DFT results

Rb3Li3Sb2 (R-3m) was studied in r2SCAN+rVV10, where its theoretical density equals 3.03 g/cm3, its energy above the convex hull of competing phases equals 42 meV/atom and its cohesion energy equals 2.22 eV per atom.
TaGeSi (P3$_{2}$12) was studied in r²SCAN, where its theoretical density equals 10.25 g/cm3, its energy above the convex hull of competing phases equals 84 meV/atom, its cohesion energy equals 5.80 eV per atom and its DOS at E$_{F}$ equals 0.39 per eV per atom.
Within r2SCAN+rVV10, the cesium lutetium selenide CsLuSe$_{2}$ (P6$_{3}$/mmc) is found to have a theoretical density of 6.33 g/cm3, an energy above the convex hull of competing phases of -75 meV/atom and a cohesion energy of 4.67 eV per atom.
the cesium silver phosphide Cs$_{3}$Ag$_{3}$P$_{2}$ (R$\bar{3}$m) was studied in HSE, where its formation enthalpy equals -0.36 eV per atom.
SiH$_{2}$F$_{2}$ (Fmm2) was studied in optB86b-vdW, where its magnetization M equals 0.00 μB per atom.
SiAs2O4F2 (P-1) was studied in GGA-PBE, where its magnetization M equals 0.00 μB per atom.
K$_{2}$NaSbS$_{3}$ (Cc) was studied in HSE, where its calculated min. direct gap equals 3.46 eV.
the lithium yttrium cadmium arsenide LiYCdAs$_{2}$ (P3m1) was studied in r²SCAN, where its average volume per atom equals 22.1 Å^3/atom.
Ag2SrGeS4 (I-42m) was studied in HSE, where its calculated min. direct gap equals 1.86 eV.
Within r²SCAN, intermetallic Hf$_{6}$FeGa$_{2}$ (P$\bar{6}$2m) (no spin) is found to have a formation enthalpy of -0.32 eV per atom.
Within LAK, hexagonal sodium phosphide is found to have a magnetization M of 0.00 μB per atom.
intermetallic PtAu$_{5}$In$_{2}$ (Pmm2) was studied in r²SCAN, where its bulk modulus B$_{0}$ equals 139 GPa.